Computed values

## Co [P63/mmc], free-standing 1.19 nm thick (0001) film, 6 atomic layers, with 9.6 H atoms/nm² adsorbed in an ordered layer on the top face
r2SCAN on rescaled PBEsol geometries results
DOS at EF per conductor atom: 0.601 states/(eV atom)

## CuAl2 [I4/mcm], randomly placed Zn atoms on Al sites, 24.8 per 100 lattice sites, or 37% of the Al sites
LDA on PBEsol geometries results
N(EF): 0.34 states/(eV atom)

## W [#229], Ir randomly substituted for W, defect-to-lattice-site ratio 12.0:100
r2SCAN on PBEsol geometries results
N(EF): 0.61 states/(eV atom)

## AlIr [#221], Si randomly substituted for Al, Al-site fraction 6%, overall site fraction 2.8/100
r2SCAN on PBEsol geometries results
N(EF): 0.32 states/(eV atom)

## ScAl3 [#221], isolated 3.07 nm thick (111) slab, 13-atomic-layer slab, ordered O adsorption on the top side at a coverage of 3.5 × 10¹⁴ atoms/cm²
PBEsol on rescaled r2SCAN geometries results
DOS at EF per conductor atom: 0.337 states/(eV atom)

## RuAl [Pm-3m], randomly placed Ni atoms on Ru sites, 11.8 per 100 lattice sites, or 24% of the Ru sites
r2SCAN on PBEsol geometries results
N(EF): 0.51 states/(eV atom)

## AlCo [#221], Al randomly substituted for Co, 11.8 per 100 lattice sites, i.e. 24% of the Co sublattice, ferromagnetic initialization
DFT (PBEsol) results
N(EF): 0.46 states/(eV atom)

## Rh [#225], S randomly substituted for Rh, defect-to-lattice-site ratio 12.0:100
r2SCAN on PBEsol geometries results
remark: many defects may have changed form on relaxing; not fully relaxed
N(EF): 1.2 states/(eV atom)